Computed values

According to r2SCAN with HSE06 band edges, an O-for-S substitution (OS) in marcasite FeS₂ (Pnnm) has an E_ZPL (hole capture, initial charge -1) of 1.74 eV, a Franck–Condon shift for hole capture at charge -1 of 0.46 eV, a mean phonon energy of the q → q + 1 hole-capture transition with q = -1 of 23 meV, a lower bound on the Huang–Rhys factor S for hole capture in charge state -1 of 20.2, a ΔE_b (classical, nonradiative hole capture, q = -1) of 0.90 eV and a vertical emission energy for radiative hole capture by the -1 state of 1.28 eV.